{"compound": "(0001) face of ruthenium with 25% of its hcp hollows filled by oxygen in a 2×2 superstructure", "system": "Cl atom (in ClGa; bonded to Ga) of reacted GaCl3 (split into ClGa (on Ru) and 2 × Cl (on Ru)), coverage 0.99 per nm²", "method": "r²SCAN+rVV10", "remark": "other products may be lower", "length of the Cl–Ga bond [Å]": 2.11, "height h above the top non-H atom of the adsorbate-free slab [Å]": 2.9}
{"compound": "a-InGaZnO₄ with OH coverage of 6.9 nm⁻²", "system": "Cl atom (bonded to Ga of the surface) of reacted MoO2Cl2 (split into ClMoO2 (on O) and Cl (on Ga)), coverage 0.86 per nm²", "method": "r²SCAN+rVV10", "remark": "one small patch, and a learned potential made the glass; the surface is metastable, as it has a lower form; other products may be lower", "Cl(adsorbate)-Ga(surface) bond distance [Å]": 2.18, "height h above the top non-H atom of the adsorbate-free slab [Å]": 1.0}
{"compound": "bare RuAl(110)", "system": "Cl atom (in ClGa; bonded to Ga) of reacted GaCl3 (split into ClGa (on Ru) and 2 × Cl (on Al and Ru)), coverage 1.00 per nm²", "method": "r²SCAN+rVV10", "remark": "other products may be lower", "length of the Cl–Ga bond [Å]": 2.13, "height h above the top non-H atom of the adsorbate-free slab [Å]": 4.1}